Simulation summary

N on O's site near the interface of Al2SiO5 on GaN(0001), 0.8 Å into the amorphous Al2SiO5 from interface 1, the Ga face, (0001), of GaN against Al2SiO5, at a site bonded to 2 Al + 1 Ga
functional: HSE06
remark: one site in one model; not converged with the cell's size; this method missed its lab check
effective electron correlation energy, U_eff, of the defect in charge state +2: 1.95 eV
effective electron correlation energy, U_eff, of the defect in charge state +1: -0.95 eV
effective electron correlation energy, U_eff, of the defect in charge state 0: 1.36 eV

O interstitial in 2:1:2 (In:Ga:Zn) amorphous In-Ga-Zn oxide, at a site where it rests at charge 0 as a peroxide ion, with O bonded to Zn at 2.10 Å, In at 2.20 Å, In at 2.23 Å, and O bonded to In at 2.30 Å, In at 2.41 Å, In at 2.44 Å
functional: DD-PBE0
remark: a learned potential made the glass; not checked against measurements, and a related check on crystals missed; a single hole may be bound too weakly; one site in one model
effective electron correlation energy (U): -1.23 eV

interstitial O in non-crystalline Ga-Zn oxide of metal ratio Ga:Zn = 1:2, at a site where it rests at charge 0 as a peroxide ion, with O bonded to Zn at 1.97 Å, Ga at 2.21 Å, Zn at 2.24 Å, and O bonded to Zn at 1.93 Å, Zn at 2.00 Å
functional: r2SCAN
remark: a learned potential made the glass; not checked against measurements, and a related check on crystals missed; a single hole may be bound too weakly; one site in one model; includes a lasting rearrangement of the glass; a lower form of another sort isn't counted; the holes would rather be in the valence band
effective electron correlation energy (U): -0.96 eV

an N vacancy near the interface of HfO2 on GaN(0001), 3.5 Å into the GaN from interface 2, the N face, (000-1), of GaN against HfO2, at a site bonded to 4 Ga
functional: r2SCAN
remark: one site in one model; the same calculation in HSE06 missed its lab check
effective electron correlation energy, U_eff, of the defect in charge state +2: -0.08 eV
effective electron correlation energy, U_eff, of the defect in charge state +1: 2.40 eV
effective electron correlation energy, U_eff, of the defect in charge state 0: -0.14 eV

interstitial Si near the interface of Si4O5N2 on Si(001), depth 0.3 Å in amorphous Si4O5N2 measured from interface 1, bonds to 1 N and 3 Si in the +2 charge state and to 1 O and 2 Si in the -2 state
functional: HSE06
remark: one site in one model; includes a wider rearrangement of the stack; the defect moves or rebonds away from this site; not converged with the cell's size; a charge may be bound only by the small cell; this method missed its lab check
effective electron correlation energy, U_eff, of the defect in charge state 0: 3.75 eV

Si on Hf's site near the interface of monoclinic HfO2(001) on amorphous SiO2, interface 1 + 3.9 Å into m-HfO2, 7 oxygen neighbours
functional: r2SCAN
remark: one site in one model; the same calculation in HSE06 missed its lab check
effective electron correlation energy, U_eff, of the defect in charge state -1: -0.01 eV

a C vacancy near the interface of SiO2 on 4H-SiC(1-100), 5.6 Å into the 4H-SiC from interface 1, at a site bonded to 4 Si
functional: HISS
remark: one site in one model; the same calculation in HSE06 missed its lab check
effective electron correlation energy, U_eff, of the defect in charge state -1: 0.09 eV

vacant O site near the boundary between non-crystalline HfO2 and non-crystalline Al2O3, 3.0 Å deep in the a-Al2O3 layer measured from interface 1, bonded to 3 Al
functional: HSE06
remark: one site in one model; not converged with the cell's size; a lower structure may be missing; this method missed its lab check
effective electron correlation energy, U_eff, of the defect in charge state +1: -0.83 eV

O interstitial near the amorphous ZrO2/amorphous Al2O3 interface, 2.6 Å from interface 2 in a-Al2O3, coordinated by 2 Al and 1 O in the +2 charge state and by 3 Al in the -2 charge state
functional: HISS
remark: one site in one model; the defect moves or rebonds away from this site; its depth differs with its charge; the same calculation in HSE06 missed its lab check
effective electron correlation energy, U_eff, of the defect in charge state 0: 1.51 eV

Ga_Si substitutional defect near the Si3N4/Al0.25Ga0.75N interface, polar-face model, Al0.25Ga0.75N(0001) metal face/a-Si3N4 interface 1, 1.7 Å into the Si3N4, at a site bonded to 4 N
functional: TASK
remark: one site in one model; involves a charge at which the stack's own anions bond to each other; the same calculation in HSE06 missed its lab check
effective electron correlation energy, U_eff, of the defect in charge state 0: 0.73 eV

vacant Ga site near the interface of Al2O3 on a GaAs(001) substrate with Ga termination, distance into GaAs from interface 1 of 6.1 Å, interface 1 being the upper (001) face of GaAs with cation termination, against Al2O3, neighbours 4 As
functional: r2SCAN
remark: one site in one model; not converged with the cell's size; a broken-symmetry spin state; the same calculation in HSE06 missed its lab check
effective electron correlation energy, U_eff, of the defect in charge state -2: 0.40 eV

interstitial H near the interface of amorphous HfO2 on monolayer WSe2, 0.4 Å into the monolayer WSe2 from interface 2, bonded to 1 O at charge +1, bonded to 2 Hf at charge -1
functional: HSE06+D3(BJ)
remark: one site in one model; its depth differs with its charge; this method missed its lab check
effective electron correlation energy, U_eff, of the defect in charge state 0: -3.45 eV